Computed values

| compound | symmetry | system | theory | remark | static dielectric constant κ | measured |
|---|---|---|---|---|---|---|
| WSSe | No. 164 | -1.5% strain applied along the [11-20] axis | PBE+D3(BJ) | - | 13 | - |
| InAlP2 | P-4m2 | -1.5% biaxial strain in the (001) plane, other dimensions held | PBEsol | - | 12 | - |
| ZnSe | P4/nmm | -3% biaxial strain in the (001) plane | PBE+D3(BJ) | - | 12 | unstrained ZnSe (phase not stated): static permittivity = 8.76 (single crystal, 80 K, far-infrared refractive index fit) |
| MgZrF6 | Fm-3m | at 10 GPa | PBE | - | 6 | - |
| calcium titanium oxide CaTiO3 | No. 99 | - | PBEsol | doubtful | 48 | CaTiO3 (Pnma): static permittivity = 167.7 (298 K, at 1 kHz) |
| 2H-SiC | - | (0001)-plane biaxial strain: +1% | PBE | - | 11 | unstrained SiC (3C and 6H): static permittivity = 9.7 |
| yttrium aluminum nitride YAl3N4 | No. 8 | - | PBEsol | - | 11 | - |
| wurtzite AlAs | P63mc | +1.5% shear strain between [0001] and [11-20] | LDA | - | 11 | unstrained AlAs (zincblende, F-43m): static permittivity = 10.06 |
| Ga5AlP6 | C222 | +2.4% biaxial strain in the (001) plane | r²SCAN | - | 11 | - |
| InGaAlP3 | Cm | -1.5% uniaxial strain along [010] | PBE | - | 13 | - |
| 4H diamond (C) | P63/mmc | +1.6% uniaxial strain along [0001], other dimensions held | PBEsol | - | 6 | unstrained C (phase not stated): static permittivity = 5.5 |
| indium gallium aluminum oxide In2GaAlO6 | No. 187 | +2.25% strain applied along the [0001] axis | PBEsol | - | 12 | - |
| t-ZrO2 | - | (110)-plane biaxial strain: +2% | PBEsol | - | 85 | unstrained ZrO2 (tetragonal, P42/nmc): static permittivity = 26 (ceramic, 298 K, at 100 kHz) |
| tetragonal BiOBr | - | (001)-plane biaxial strain: +2.4% | PBE+D3(BJ) | - | 76 | - |
| scandium indium oxide ScInO3 | No. 155 | - | PBE | - | 18 | - |
| WS2 | P63/mmc | at 2 GPa | PBE+D3(BJ) | - | 12 | - |
| orthorhombic CaCl2 | No. 58 | (010)-plane biaxial strain: +2.4% | PBE | - | 7 | unstrained CaCl2 (deformed rutile, Pnnm): static permittivity = 10.5 |
| hexagonal ZnS | - | - | PBE | - | 9 | ZnS (phase not stated): static permittivity = 8.6 (at 94 GHz) |
| rock-salt CsCl | No. 225 | -1% strain applied along the [111] axis | PBEsol | - | 6 | unstrained CsCl (Pm-3m): static permittivity = 7.2 (infrared reflectivity oscillator fit) |
| lithium zinc phosphide LiZnP | No. 216 | +0.75% strain applied along the [110] axis | PBEsol | - | 15 | unstrained LiZnP (zincblende, F-43m): static permittivity = 9.6 |
| KSrCO3F | No. 187 | - | PBE | - | 12 | - |
| sodium palladium carbide Na2PdC2 | No. 164 | (0001)-plane biaxial strain: -1.2% | PBEsol | doubtful | 12 | - |
| ScBN2 | No. 160 | - | PBE | - | 36 | - |
| cubic BaZrO3 | Pm-3m | -0.8% biaxial strain in the (110) plane | PBE | - | 60 | unstrained BaZrO3 (Pm-3m): static permittivity = 40 (ceramic, at 7 GHz) |